When one Cu atom on free-standing monolayer h-BN with a 21.8° tilt boundary of pentagons and heptagons, with B-B bonds (where it lands from below) is calculated with r2SCAN+rVV10, the QTAIM charge of Cu is 0.09 e, the Hirshfeld atomic spin moment, Cu is 0.67 μ_B, the total spin moment M_tot is 1 μ_B and the r_min(Cu–B) is 2.22 Å. We ran PBEsol ΔSCF on r2SCAN+rVV10 geometries on a C atom (bonded to 3 H and Si) of intact adsorbed SiMeCl3 on a-Al2O3 (7.2 OH/nm²) (coverage 0.90 per nm²) (remark: not checked against measurements; one small patch, and a learned potential made the glass; the surface is metastable, as it has a lower form; at best metastable, as a reacted form is lower; a bond of the surface opens) and found that its core-level C 1s binding-energy shift (relative to C bonded to 3 H and Si in gaseous SiMeCl3) is -1.81 eV. When Ir(CH2CHCH2)(CO)* dissociation into Ir(CH2CHCH2)* and CO* on the Al/Ir-terminated IrAl(110) surface is calculated with harmonic transition-state theory on r2SCAN+rVV10//rev-vdW-DF2 (remark: the same calculation in rev-vdW-DF2 missed its lab check on barriers), the log10 of the rate constant of the forward reaction in s⁻¹ at 200 °C is 5.2, the log10 of the rate constant of the forward reaction in s⁻¹ at 300 °C is 6.5, the log10 of the rate constant of the forward reaction in s⁻¹ at 400 °C is 7.4 and the log₁₀(k_−1/s⁻¹), reverse step, per site with θ = 1 for each reacting adsorbate, T = 300 °C is 6.0. We ran r2SCAN on an O vacancy in a stack of amorphous HfO2 and amorphous SiO2 between TiN(001) electrodes with 1.7 more O per nm² (6.5 Å from the electrode's outer plane at interface 2 (with the amorphous SiO2), in the amorphous SiO2, at a site bonded to 2 Si, 8.6×10¹³ per cm²) (remark: one site in one model) and found that its defect charge q for the Fermi level at that of the electrode is 0.00 e, its defect-induced gain in Bader electrons of the electrode is -0.01 and its shortest Si–Si interatomic distance across the vacancy is 2.41 Å. We ran r2SCAN+rVV10 on the reaction F* + MoCl5 → Cl* + MoFCl4 on a-SiO2 with 4.1 F/nm² (1.45 nm² cell) (remark: one patch of a glass that a learned potential made; the slab has a lower form) and found that its Cl-Si distance of the bond formed in the reaction, in the product geometry is 2.02 Å. We ran r2SCAN-D4//ωB97X-D3(BJ) on the gas-phase dissociation SiH3(OH) → SiH3 + OH (remark: not checked against measurements) and found that its BDE at 0 K is 4.98 eV. We ran r2SCAN+rVV10 on the removal of one surface atom as Ru(g) on F-adsorbed RuAl(110) (θ = 1.0 F/nm², initially adsorbate-free surface) (1.00 nm² cell) (remark: not checked against measurements; an upper bound; r2SCAN+rVV10's magnetism here may be an artefact) and found that its E_removal (easiest site found, any ligands from the surface) is 6.73 eV. When adsorbed Ru(C6H6) on Ru(10-15) is calculated with rev-vdW-DF2, the shortest bond from adsorbate Ru to surface Ru is 2.46 Å, the shortest interfacial C–Ru bond, adsorbate C to surface Ru is 2.24 Å, the r_max(Ru–C), adsorbate-internal bonds is 2.26 Å and the length of the longest C-C bond within the adsorbed species is 1.46 Å.